First-principles data

Mn substituting for Mg (site 6 of 6) in orthorhombic Mg-Y-Cu compound Mg4YCu in Cmmm, no. 65 (1/32 substitution) was studied in r²SCAN, where its electronic density of states near the Fermi level (within about 0.4 eV) equals 0.506 states/eV per atom, its spin polarisation in the vicinity of the Fermi level equals -1.92 %, its total spin moment ms of the cell equals 4.116 μ_B and its maximum local spin moment equals 4.361 μ_B.

Within r²SCAN, orthorhombic ordered BaSrHf0.5Ti0.5S4 in Amm2, no. 38 (remark: doubtful: the cell and its end members may not have kept one structure) is found to have a mixing enthalpy with respect to I4mm BaSrTiS4 and I4mm BaSrHfS4 of 0.498 meV/atom.

cubic titanium gallium oxide Ti6Ga2O (111) in Fm-3m, no. 225 (18.5-Å-thick slab) was studied in HSE06 (remark: doubtful: it includes the strain energy of another functional's geometry), where its surface formation energy equals 2.6 J m-2.

Within PBEsol, monoclinic Hf3N2O3 in Cm, no. 8 is found to have a theoretical maximum bandgap in the neighbourhood of the Fermi energy of 3.058 eV and a theoretical gap between the highest occupied and lowest unoccupied levels of 3.058 eV.

La substituting for Tb in cubic terbium hexaboride in Pm-3m, no. 221 (1/4 substitution) was studied in PET-OMat-S (machine-learned potential), where its substitution energy E_sub equals -1.0 eV.

NaInSi2O6 clinopyroxene was studied in HSE12s, where its theoretical maximum bandgap in the neighbourhood of the Fermi energy equals 5.963 eV and its theoretical gap between the highest occupied and lowest unoccupied levels equals 5.963 eV.

The (010) surface of PdNiSn4 in P21/c (13.9 Å film) was studied in HSE03 (remark: doubtful: it includes the strain energy of another functional's geometry), where its surface formation energy equals 0.7 J m-2.

Zn substituting for Ga in orthorhombic La-Ga-Sn compound La4GaSn3 in Pmm2, no. 25 (1/4 substitution) was studied in PET-MAD-S 1.6 (machine-learned potential), where its substitution energy E_sub equals 0.6 eV.

Within TM, trigonal Sr-Mg-Al compound SrMgAl4 in P-3m1, no. 164 (remark: doubtful) is found to have an electronic density of states near the Fermi level (within about 0.4 eV) of 0.500 states/eV per atom.

Ni2CuGe4 in R-3m was studied in SevenNet-0 (machine-learned potential), where its V/N equals 15 Å3/atom.

Within r²SCAN, monoclinic Sr-Li-Mg-In compound Sr6LiMgIn4 in C2/m, no. 12 is found to have an electronic density of states near the Fermi level (within about 0.4 eV) of 0.669 states/eV per atom and a mixing enthalpy with respect to Cmmm Sr3MgIn2 and Cmmm Sr3LiIn2 of -0.524 meV/atom.

trigonal ordered Cs0.5Rb0.5CdP in P-3m1, no. 164 was studied in PBEsol, where its heat of formation equals -0.3 eV/atom.